According to r2SCAN+rVV10, the reaction Bi(CH3)3(g) → Bi(CH3)2* + CH3* (dissociative adsorption; Bi(CH3)2 goes to the As atom and CH3 to the In atom) at two bonded surface atoms (bare In and bare As) on clean InAs(110) surface (1.57 nm² surface cell) has a Bader charge of the reacting As atom at the transition state of -0.83 e, a Bader charge of the reacting In atom at the transition state of 0.88 e, a Bader charge of the reacting Bi atom at the transition state of 1.10 e and a Bader charge of the reacting C atom at the transition state of -0.42 e.